Simulation summary

VSnS4 (space group P2/c), atomically thin sheet, 2 layers; LDA; vacuum work function: 6.10 eV
CaSn4Se6, (100)-oriented film, about 9 Å thick (on the ordered crystal's own axes), with Te for the outermost Se; HSE06; vacuum work function: 4.98 eV
Cu5Sb, (010)-oriented film, about 8 Å thick, with Pb for the outermost Sb; HSE06; vacuum work function: 4.33 eV
Zr3TiRh4 (110) surface (space group P4/mmm), 4.4 Å film; HSE06; vacuum work function: 3.79 eV
Ta2Se, neutral Ta monovacancy (VTa) (14-fold site) in a sheet, 54-atom cell; mBEEF (remark: doubtful); vacuum work function: 4.03 eV
Ta4Nb4Mo (110) surface (space group I4/mmm), 13.8 Å film; r²SCAN; vacuum work function: 4.69 eV
Y2ZnAl (110) surface (space group P4/mmm), 10.0 Å film; N12; vacuum work function: 3.28 eV
Ni3Si (311) surface (space group Pm-3m), 5.2 Å film; GGA-PBEsol; vacuum work function: 4.73 eV